When CdAg2VS4 (I-4, tetragonal) is calculated with PET-OMat-S (machine-learned potential), the c44 is 19.82 GPa, the Poisson's ratio (Hill) is 0.378, the longitudinal sound speed in the polycrystalline material is 4.098 km s⁻¹, the isotropic aggregate VS is 1.817 km s⁻¹ and the Debye temperature from elastic constants is 213.8 K. When WSnSSe3 (Pmn21) is calculated with TASK, the DOS within ~0.4 eV of EF is 0.310 states/eV per atom. When YbNi2Si2 (I4/mmm, tetragonal) ((100) biaxial strain, ε = +1.5%) is calculated with DFT (r2SCAN), the V/N is 14.9 Å³ per atom. We ran hybrid DFT (HSE06) on Sc4NbTe4 (C2/m) (on the lattice of Sc4SbTe4) and found that its computed E_gap is 0.00 eV. When PtTeSe (P3m1) is calculated with hybrid DFT (HSE06), the computed E_gap is 0.00 eV. We ran r2SCAN+SOC on InGa2 (R-3m, rhombohedral) and found that its V/N is 22.9 Å³ per atom. We ran DFT (r2SCAN) on Al6P3SbAs2 (Cm) (on the lattice of Ga6P3SbAs2) (remark: without LO-TO splitting) and found that its highest Γ-point phonon frequency is 441 cm^-1. We ran DFT-PBEsol on TaRh2 (Cmmm, orthorhombic) (under biaxial strain of +1.6% in the (001) plane, other dimensions fixed) and found that its lowest q = 0 optical phonon frequency ν_opt (minus sign if imaginary) is 83.68 cm^-1. When Ta3ZrW2 (P4/mmm, tetragonal) (at the lattice parameters of Ta3NbW2) is calculated with optB86b-vdW, the DOS within ~0.2 eV of EF is 0.959 states/eV per atom. When GaAl3N4 (P-43m) (-1.5% biaxial strain in the (111) plane) is calculated with DFT-PBEsol, the V/N is 10.5 Å³ per atom. When Mg2Mn2SeTe3 (P-4m2, tetragonal) is calculated with AM05 (remark: not the ground state; doubtful: it includes the strain energy of another functional's geometry), the enthalpy of formation is -0.39 eV/atom. We ran DFT-PBEsol on AgMgBi (C2/m) and found that its Debye temperature from elastic constants is 163.0 K. We ran DFT (r2SCAN) on HfSi (Fm-3m, cubic) (remark: without LO-TO splitting) and found that its highest Γ-point phonon frequency is 342 cm^-1. When TiGeO4 (Pmma, orthorhombic) (SL with (m, n) = (2, 2)) is calculated with PET-MAD-S 1.6 (machine-learned potential), the V/N is 10.9 Å³ per atom. We ran B3LYP on LiAgTa2O6 (R3, rhombohedral) and found that its computed E_gap is 4.23 eV. When Si2GeC (Cm, monoclinic) is calculated with DFT-PBEsol, the Γ-point frequency of the computational cell's topmost phonon branch is 763.4 cm^-1 and the alloy formation enthalpy from the P63mc parent compounds SiC and SiGe is 238.7 meV/atom.